[r2SCAN] orthorhombic Sb₂Si₂Ti₅ [Cmce, #64]: Vzz(Si) = 1.84 ×10²¹ V/m², asymmetry parameter of the electric field gradient at Si = 0.33, Vzz(Sb) = 8.96 ×10²¹ V/m², asymmetry parameter of the electric field gradient at Sb = 0.71, modulus of the antimony nuclear quadrupole coupling e²Qq/h = 118 MHz, highest ν_NQR(Sb) = 32.7 MHz
[r2SCAN+rVV10] triclinic C₃₀H₃₂N₂O₂S₂Si₂ [P-1, #2]: volume = 10.4 A^3/atom